## RbMgPO4 in Pna21
DFT-HSE06 results
computed least direct gap: 6.42 eV